An O atom (bonded to 4 In; 3.02 Å from the defect) at an O vacancy holding two H (charge +2; as one H on metal and a hydroxyl; the missing O was bonded to 2 In, 1 Ga and 1 Zn; nearest metals Ga at 1.7 Å, Zn at 2.0 Å, In at 2.6 Å, In at 2.9 Å and Ga at 3.1 Å) in low-density a-InGaZnO$_4$ (ρ = 5.53 g/cm³) was studied in LAK on r²SCAN geometries (remark: such values missed their lab check; a learned potential made the glass), where its ¹⁷O NMR quadrupolar coupling parameter C_Q equals 2.75 MHz.
Within LAK on r²SCAN geometries, an O atom (bonded to 2 In and 1 Zn; 3.04 Å from the defect) at an O vacancy (charge 0; the missing O was bonded to 1 In, 1 Ga and 2 Zn; nearest metals Zn at 1.6 Å, Ga at 1.8 Å, Zn at 1.8 Å, In at 2.9 Å and Zn at 3.4 Å) in amorphous In-Ga-Zn oxide (In:Ga:Zn = 2:1:2) (remark: such values missed their lab check; a learned potential made the glass) is found to have a ¹⁷O NMR quadrupolar coupling parameter C_Q of 3.76 MHz.
An O atom (bonded to 3 In and 1 Ga at 1.94 to 2.34 Å) in amorphous In-Ga-Zn-O (In:Ga:Zn = 2:2:1) (non-defective cell, melt-quench realization 7) was studied in r²SCAN with semicore states (remark: such values missed their lab check; a learned potential made the glass), where its ¹⁷O NMR quadrupolar coupling parameter C_Q equals -2.67 MHz.
An O atom (bonded to 2 In and 1 Ga; 3.49 Å from the defect) at interstitial H (charge -1; as H on metal; nearest metals Zn at 1.5 Å, In at 2.0 Å, In at 3.3 Å, Zn at 3.6 Å and In at 3.7 Å) in amorphous In-Ga-Zn-O (In:Ga:Zn = 1:1:2) was studied in LAK on r²SCAN geometries (remark: such values missed their lab check; a learned potential made the glass; usually not the lowest form at this charge; includes a lasting rearrangement of the glass), where its ¹⁷O NMR quadrupolar coupling parameter C_Q equals 4.88 MHz.
An O atom (bonded to 2 Ga and 1 Zn; 3.58 Å from the defect) at interstitial H (charge -1; as H on metal; nearest metals Ga at 1.6 Å, Ga at 2.5 Å, Ga at 2.8 Å, Ga at 3.0 Å and Ga at 3.3 Å) in a-Ga-Zn-O (cation ratio Ga:Zn = 5:1) was studied in LAK on r²SCAN geometries (remark: such values missed their lab check; a learned potential made the glass; usually not the lowest form at this charge), where its ¹⁷O NMR quadrupolar coupling parameter C_Q equals 5.66 MHz.